Q: What does r²SCAN give for an In atom (bonded to 5 O; 2.55 Å from the defect) at interstitial H (charge +1; as a hydroxyl; nearest metals Zn at 2.5 Å, In at 2.6 Å, Ga at 2.6 Å, Zn at 2.6 Å and Zn at 2.8 Å) in amorphous InGaZnO4 of low density (4.75 g/cm³) (remark: such values missed their lab check, which had only other elements; a learned potential made the glass; includes a lasting rearrangement of the glass)?
A: The indium-115 quadrupolar coupling C_Q is 177 MHz and the electric field gradient asymmetry parameter is 0.88.